With r²SCAN, we obtain for an O atom (bonded to 3 In and 1 Ga; 2.79 Å from the defect) at an O vacancy (charge +2; the missing O was bonded to 3 In and 1 Ga; nearest metals In at 2.3 Å, Ga at 2.4 Å, In at 2.5 Å, In at 3.2 Å and Ga at 3.5 Å) in amorphous In-Ga oxide (In:Ga = 2:1) (remark: not checked against measurements; a learned potential made the glass; without the cell's charged background, about 0.2 eV higher per unit of positive charge; with the core hole its sign may differ) an initial-state contribution to the O 1s binding energy shift from the average over O atoms in the defect-free film of 0.48 eV and an initial-state contribution to the O 1s binding energy shift, referenced to the same atom with no defect present of 0.45 eV.
Calculations on the reaction MoO2(acac)2* → MoO(acac)2* + O* on Mo(110) precovered with 4.6 O per nm² (1.75 nm² cell, acac: acetylacetonate) with harmonic transition-state theory on optB88-vdW//rev-vdW-DF2 (remark: the same calculation in rev-vdW-DF2 missed its lab check on clean surfaces' barriers; the barrier may be too high, as the path starts above the reactants' lowest state; the saddle has no imaginary mode on a rigid slab; may be too fast, as any rise to the separated fragments isn't counted) yield a log10 k$_f$(200 °C) in s⁻¹ of 7.7, a log10 k$_f$(300 °C) in s⁻¹ of 8.7, a log10 k$_f$(400 °C) in s⁻¹ of 9.4 and a log10(reaction probability per collision from the gas) at 300 °C, site blocking by the layer ignored of 0.0.
With HSE06+rVV10 on r²SCAN+rVV10 geometries, we obtain for one Ga atom on free-standing monolayer 1H-MoTe2 with one Mo vacancy (remark: the same calculation in r2SCAN+rVV10 missed its lab check; the highest hop lies on one face, not in the crossing) an energy at the top of the pass-through barrier, relative to the atom far from the sheet of -2.05 eV and an E$_{TS}$ for penetration vs. adatom on the pristine sheet of -0.41 eV.
With r²SCAN+rVV10//rev-vdW-DF2, we obtain for SiH$_3$Br(ads) → SiH$_2$Br(ads) + H(ads) on HfSi(210) (Si termination, b < c < a setting) (remark: the same calculation in rev-vdW-DF2 missed its lab check; it probably has a faster way to split) a barrier height from the adsorbed reactant to the transition state of 0.40 eV and an energy of the activated complex relative to the reactant in the gas phase of -1.44 eV.
With r²SCAN, we obtain for interstitial Ta (Ta$_{\mathrm{i}}$) diffusion in MoN (Pnma, No. 62) (a > c > b) (remark: not checked against measurements; the perfect host can distort, which makes this less sure) a diffusion barrier along [100] of 2.50 eV, a 3D migration barrier of 2.60 eV, a solution energy at the highest saddle point, relative to bulk Ta of 9.50 eV, an E$_{int}$ − E$_{min}$, with E$_{int}$ for the true interstitial and E$_{min}$ for the lowest-energy form, on a host site of 1.74 eV and an E$_m$ for the direct interstitial mechanism, solute never residing on a host site of 4.37 eV.
With r²SCAN+rVV10, we obtain for an Al atom (in CH3Al; bonded to C, and to 3 F of the surface) of reacted AlHMe2 (split into CH3Al (on F) and CH4 (with no bond to the surface)) on fluorinated ($\bar{1}$11) surface of monoclinic HfO$_2$ with 18.3 F atoms per nm² (at a coverage of 0.76/nm²) (remark: the surface is metastable, as it has a lower form; other products may be lower) a bond length d(Al-C) of 1.91 Å, a shortest adsorbate–surface Al–F distance of 1.73 Å, a length of the longest bond from aluminum to surface fluorine of 1.77 Å and a perpendicular height above the outermost heavy atom of the adsorbate-free substrate of 0.6 Å.
With HSE06 ΔSCF on r²SCAN geometries, we obtain for Sn at the Ga position next to B at the Ga position in α-GaN (charge +1, atom: B with 4 N at 1.63 to 1.69 Å, part of the defect) (remark: such values missed their lab check, which had only other elements) a ΔE$_B$(B 1s) relative to B_Ga (q = 0) of 0.46 eV.
With RPBE, we obtain for interstitial O at the (11-21)[1-100] symmetric tilt grain boundary in hcp Ti (one O atom per 0.25 nm² of boundary, pulled along its normal at 0 K with the lateral lattice held, 36-site bicrystal 5.1 Å across at its narrowest with boundaries 13 Å apart, strain counted from the clean bicrystal's length, tension positive) (remark: a lower structure of the boundary may exist; the cell's two boundaries interact; the boundary hardly binds this guest, so it's unlikely to reach this coverage; a rearranged structure's, as it has already given way in part) an axial stress at an applied strain of 24% of 15.0 GPa, an axial stress at an applied strain of 27% of 15.5 GPa and an axial stress at an applied strain of 30% of 15.6 GPa.
With r²SCAN+rVV10, we obtain for the reaction Si-O + H2S → Si-SH + H-O of one molecule with one Si-O bond in hybrid organosilica glass (SiCOH) with CH$_2$ substituted for one in four bridging oxygens (simulation cell Si$_{32}$C$_{16}$O$_{48}$H$_{32}$) (scissile bond of 1.63 Å chosen to give a low-energy transition structure, attacked Si center bearing 3 O and 1 C, departing O 2-fold coordinated by Si with a bond angle of 138°) (remark: the glass is a bond-switching model; rough, as the saddle's unstable mode wasn't resolved) a zero-point correction to E$_{TS}$, with the free gas and the empty glass as reference of 0.13 eV.
Calculations on gaseous Ru(CO)3(PF3) (name: tricarbonyl(trifluorophosphine)ruthenium) with binary-encounter-Bethe (BEB) theory on G0W0 levels//ωB97X-D3(BJ) (remark: not checked against measurements) yield a Maxwellian electron-impact ionization rate coefficient at T$_e$ = 2 eV of 6.5e-16 m³/s, a Maxwellian electron-impact ionization rate coefficient at T$_e$ = 3 eV of 4.2e-15 m³/s, a Maxwellian electron-impact ionization rate coefficient at T$_e$ = 5 eV of 2.4e-14 m³/s and a Maxwellian electron-impact ionization rate coefficient at T$_e$ = 10 eV of 1.3e-13 m³/s.
Calculations on an O atom (bonded to 3 Ga and 1 Zn; 2.70 Å from the defect) at an O vacancy with one H 3.6 Å away (charge -1; as H on metal; the missing O was bonded to 1 Ga and 3 Zn; the metals nearest to the vacant site are Zn at 1.2 Å, Ga at 1.6 Å, Zn at 2.4 Å, Ga at 3.0 Å and Ga at 3.5 Å) in amorphous phase of In-Ga-Zn-O with 1:3:2 cation stoichiometry with r²SCAN (remark: such values missed their lab check; a learned potential made the glass; metals trap two of the electrons, and in HSE06 such forms are almost never as stable as charge +1) yield a C_Q (e²qQ/h) of ¹⁷O of 2.94 MHz and an EFG tensor asymmetry of 0.32.
With LAK on r²SCAN geometries, we obtain for Hf-substituted R3m InGaZnO$_4$ (Zn-site fraction 4%, dopant density 4.9×10²⁰ cm⁻³) (crystalline, separate Ga and Zn layers, periodic dopants (q = 0), undoped r2SCAN cell, w/o SOC) (remark: not checked against measurements) a VBM energy of the doped crystal relative to the pristine VBM, after alignment at the host cores of -0.025 eV, a Bloch spectral weight of the VB edge of 84 %, an atom-projected weight of Hf at the valence band edge E$_V$ of 0.1 %, a change in CBM energy due to doping, with the host atom cores as reference of -0.024 eV, a spectral weight retained by the conduction band edge of 99 % and a hafnium character of the conduction band edge of 0.4 %.
With G0W0@ωB97X-D3(BJ)//ωB97X-D3(BJ), we obtain for gaseous Ti(NMe2)(OH)2 (name: (dimethylamido)dihydroxotitanium) (remark: not checked against measurements) an IE of occupied level 7, numbered from the top with degenerate levels merged of 13.7 eV, an IE of occupied level 8, numbered from the top with degenerate levels merged of 15.0 eV, an IE of occupied level 9, numbered from the top with degenerate levels merged of 15.3 eV, an IE of occupied level 10, numbered from the top with degenerate levels merged of 15.5 eV, an IE of occupied level 11, numbered from the top with degenerate levels merged of 16.0 eV and an IE of occupied level 12, numbered from the top with degenerate levels merged of 16.8 eV.
With DFT-LDA, we obtain for yttrium and vanadium co-doped HfO$_2$, antipolar orthorhombic phase (Pbca), at 3.12% and 3.12% of cation sites, respectively (fully relaxed, single Hf$_{30}$YVO$_{64}$ SQS) (remark: not checked against measurements) an energy referenced to the polar Pca21 structure of -18.0 meV per formula unit.
Calculations on interstitial H near the interface of amorphous Al2O3 on ZnO(11-20) (2.3 Å into the ZnO from interface 1, bonded to 1 O at charge +1, bonded to 2 Zn at charge -1, Fermi level at the VBM of ZnO, against H2 molecules) with r²SCAN (remark: one site in one model; not checked against measurements) yield a defect formation energy in charge state +1 of -1.66 eV, a defect formation energy in charge state 0 of 2.38 eV and a defect formation energy in charge state -1 of 3.07 eV.
With r²SCAN on HSE06 geometries, we obtain for interstitial N next to Ti at the Si position in 4H-SiC (4H polytype, charge 0, spin 1/2, on the quasi-cubic site of Si, about Cs symmetry, nucleus: N with 1 C at 1.34 Å, 1 Si at 1.67 Å and 1 Ti at 1.92 Å, part of the defect and with the most spin) (remark: the sign means little, as η is near 1) a C$_Q$(¹⁴N) of 1.82 MHz.